Simulation summary

- NbN (niobium nitride) in P-6m2, no. 187, interstitial Si diffusion: HSE06 on r²SCAN geometries (remark: not checked against measurements; a hybrid on so coarse a k-mesh is unreliable in a metal) in-plane migration barrier, (001) plane 1.84 eV
- diffusion of the Co self-interstitial in bulk B20 CoSi: PBEsol (remark: the same calculation in r2SCAN missed its lab check; not relaxed in its magnetic state) migration activation energy 1.29 eV
- baddeleyite-type HfO2, interstitial As diffusion, path: the lowest for long-range travel along one line, charge +3: PBEsol (remark: not checked against measurements) migration barrier Em 3.03 eV, migration volume ΔVm = ∂Em/∂P 4.2 Å^3, strain derivative of the migration barrier for biaxial strain in the (001) plane (tensile positive) -43 meV/%, strain derivative of the migration barrier for uniaxial stress along [100] (tensile strain positive) 6 meV/%
- Al, migration of the Mn_Al–V_Al pair, path: the lowest for long-range travel: RPBE migration barrier Em 1.13 eV
- A-La2O3, interstitial Zr diffusion, path: the lowest for long-range travel within one plane, charge +4: PBEsol (remark: not checked against measurements) migration barrier Em 1.23 eV, migration volume ΔVm = ∂Em/∂P 6.3 Å^3, strain derivative of the migration barrier for biaxial strain in the (001) plane (tensile positive) -31 meV/%, min. dE_m/dε over orientations (uniaxial stress ∥ [100], tensile ε > 0) -45 meV/%, highest change in migration barrier per unit tensile strain over all orientations, uniaxial stress along [100] 18 meV/%
- Zr surface vacancy on CrB-structured ZrAl(111) with mixed Al–Zr termination, most stable bulk-truncated termination: RPBE (remark: the same calculation in r2SCAN missed its lab check on pure metals' adatoms; its lowest form is Al vacancy plus Al on Zr's site; uses lower magnetic states in which it wasn't relaxed) diffusion barrier Em along [10-1] 1.59 eV, effective diffusion barrier along [10-1], formation energy plus migration barrier, stoichiometric crystal at 300 °C 2.37 eV, transition-state energy above the lowest-lying metastable state on the migration path along [10-1] 1.34 eV
- quartz-type GeO2, migration of the N_O–V_O pair, path: the lowest for long-range travel, charge -1: PBEsol (remark: not checked against measurements) migration barrier Em 2.91 eV
- AlN (aluminum nitride), migration of the Be_Al–V_Al pair, path: the lowest for long-range travel within one plane, charge -4: r2SCAN (remark: the pair may not be bound; not checked against measurements) migration barrier Em 2.13 eV
- MoC in P-6m2, Co migration by the vacancy mechanism, on Mo's site, paired with a vacancy of Mo: RPBE on r²SCAN geometries (remark: not checked against measurements; activation energies built on it missed their lab check) in-plane migration barrier, (001) plane 2.69 eV, upper-bound activation energy for migration in three dimensions 3.16 eV, energy of the highest solute–vacancy exchange transition state above the lowest-energy solute–vacancy pair 2.09 eV
- TiAlN2 (titanium aluminum nitride) in I4_1/amd, no. 141, Si diffusing by the vacancy mechanism, atomically ordered alloy, impurity substituting for nitrogen and paired with a vacant nitrogen site: optB86b-vdW on r²SCAN geometries (remark: not checked against measurements; activation energies built on it missed their lab check) Em (3D) 3.25 eV, energy of the highest solute–vacancy exchange transition state above the lowest-energy solute–vacancy pair 1.18 eV
- beta-SiC, interstitial O diffusion, path: the lowest for long-range travel, charge 0: r2SCAN (remark: depends on the cell's size; not checked against measurements) migration barrier Em 2.84 eV, migration volume ΔVm = ∂Em/∂P 0.6 Å^3, strain derivative of the migration barrier for biaxial strain in the (001) plane (tensile positive), minimum over orientations -38 meV/%, strain derivative of the migration barrier for biaxial strain in the (001) plane (tensile positive), maximum over orientations 41 meV/%, min. dE_m/dε over orientations (uniaxial stress ∥ [110], tensile ε > 0) -69 meV/%, highest change in migration barrier per unit tensile strain over all orientations, uniaxial stress along [110] 112 meV/%
- single aluminum atom adsorbed on the scandium-terminated (111) face of ScAl in the CsCl structure, most stable bulk-truncated termination: PBEsol (remark: the same calculation in r2SCAN missed its lab check on pure metals' adatoms; this ideal face wouldn't be stable in equilibrium) diffusion barrier Em 1.00 eV
- diffusion of the Ti self-interstitial along the metastable form of the coincidence interface of C54 TiSi2(001) with N-terminated wurtzite AlN(000-1), 4 surface cells matched to 9, twisted by 0.1°, AlN under 2.5% and 1.9% strain, shortest axis taken as a and longest as c: RPBE (remark: the same calculation in r2SCAN missed its lab check; an idealized interface; the defect's lowest form includes an antisite, and might come apart; a path might leave an antisite behind; not relaxed in its magnetic state; the clean interface may be only metastable) diffusion barrier along [110] 2.31 eV, migration activation energy in-plane, at right angles to [110] 2.66 eV, lowest activation energy for migration along the boundary minus that in the bulk 1.36 eV, migration barrier in the easiest direction minus the bulk's, plus the segregation energy -2.31 eV
- the Rh adatom on Al-terminated CsCl-type RhAl(210), ideal cut, lowest-energy termination: PBEsol (remark: the same calculation in r2SCAN missed its lab check on pure metals' adatoms) diffusion barrier Em along [001] 1.48 eV, effective diffusion barrier along [001], formation energy plus migration barrier, stoichiometric crystal at 300 °C 2.16 eV
- NiSi (nickel silicide) in Pnma, no. 62, W diffusing by the vacancy mechanism, replacing nickel, paired with a nickel vacancy, b the shortest and c the longest axis: RPBE on r²SCAN geometries (remark: not checked against measurements; activation energies built on it missed their lab check) diffusion barrier along [010] 2.07 eV, upper-bound activation energy for migration in three dimensions 2.30 eV, energy of the highest solute–vacancy exchange transition state above the lowest-energy solute–vacancy pair 2.07 eV
- single vacancy at the (311) surface of face-centered cubic copper, unreconstructed surface: RPBE (remark: the same calculation in r2SCAN missed its lab check on pure metals' adatoms) diffusion barrier Em along [0-11] 0.49 eV, diffusion activation energy EA ∥ [0-11] (formation plus migration) 0.72 eV, hopping barrier across [0-11] 0.79 eV, diffusion activation energy (formation + migration) across [0-11] 1.02 eV